* Na/Nb co-doped CaTiO3 perovskite (4 Na replacing Ca and 4 Nb replacing Ti per 8 f.u.), one quasi-random cell, stress-free, space group P1, pseudocubic axes a ≤ b ≤ c, single domain at 0 K and fixed strain: DFT-LDA (remark: the same calculation in r2SCAN+rVV10 missed its lab check; the perovskite cell's tilts and polarity may come from its cation order; the cell is polar, so this may be a frozen ferroelectric's response; r2SCAN+rVV10 overestimates undoped CaTiO3's permittivity) mean static dielectric constant ε0 135, static dielectric constant along a 159, b-axis static dielectric constant 154, static dielectric constant along c 92.7
* rock-salt CaO with 8 Zn for Ca in 16 formula units, one quasi-random cell, stress-free, space group P1, pseudocubic axes a ≤ b ≤ c, single domain at 0 K and fixed strain: DFT-LDA (remark: the same calculation in r2SCAN+rVV10 missed its lab check) mean static dielectric constant ε0 21.2, static dielectric constant along a 20.9, b-axis static dielectric constant 21.5, static dielectric constant along c 21.4
* RP-structured Sr4Zr3O10, (001) film at 0% biaxial strain, space group P21/c, the ideal Ruddlesden-Popper cell's axes a ≤ b, single domain at 0 K and fixed strain: r²SCAN+rVV10 with PBEsol's Born charges and ε∞ (remark: not checked against measurements; the Ruddlesden-Popper cell can't hold tilts that may lower it) mean static dielectric constant ε0 28.7, through-thickness static relative permittivity 21.0, static dielectric constant along a 32.6, b-axis static dielectric constant 32.6, static dielectric constant along c 21.0
* perovskite BaTiO3 with 2 Na for Ba and 1 O vacancy in 8 formula units, lowest arrangement found, stress-free, space group Pm, pseudocubic axes a ≤ b ≤ c, single domain at 0 K and fixed strain: r²SCAN+rVV10 with PBEsol's Born charges and ε∞ (remark: this method missed its lab check; a very soft mode makes the permittivity uncertain along one axis; the cell is polar, so this may be a frozen ferroelectric's response; its force constants are noisier than usual) mean static dielectric constant ε0 290, static dielectric constant along a 780, b-axis static dielectric constant 61.0, static dielectric constant along c 23.0
* Pr-doped m-HfO2 (P21/c), 18.8 cat% Pr, with 4.69% compensating O vacancies, stress-free, one quasi-random Hf26Pr6O61 cell: HSE orientationally averaged static dielectric constant, clamped cell 18.1, ε_min^S (static, smallest principal value) 16.1, intermediate principal low-frequency dielectric constant at constant strain, ionic plus electronic 18.1, ε_max^S (static, largest principal value) 20.0
* monoclinic (P21/c) ZrO2 with La on 3.12% of the cation sites, Sc on 3.12% of the cation sites and compensating vacancies on 1.56% of the O sites, stress-free, one quasi-random Zr30LaScO63 cell: HSE orientationally averaged static dielectric constant, clamped cell 19.7, ε_min^S (static, smallest principal value) 16.9, intermediate principal low-frequency dielectric constant at constant strain, ionic plus electronic 20.5, ε_max^S (static, largest principal value) 21.7
* Al,H-codoped monoclinic ZrO2 (P21/c) with Al on 6.25% of cation sites and H on 3.12% of anion sites, stress-free, one quasi-random Zr30Al2O62H2 cell: DFT-LDA orientationally averaged static dielectric constant, clamped cell 18.9, ε_min^S (static, smallest principal value) 15.7, intermediate principal low-frequency dielectric constant at constant strain, ionic plus electronic 19.4, ε_max^S (static, largest principal value) 21.5
* La,H-codoped monoclinic Hf0.5Zr0.5O2 (P21/c) with La on 3.12% of cation sites and H on 1.56% of anion sites, stress-free, one quasi-random Zr16Hf15LaO63H cell: r²SCAN+rVV10 orientationally averaged static dielectric constant, clamped cell 18.9, ε_min^S (static, smallest principal value) 15.6, intermediate principal low-frequency dielectric constant at constant strain, ionic plus electronic 19.8, ε_max^S (static, largest principal value) 21.3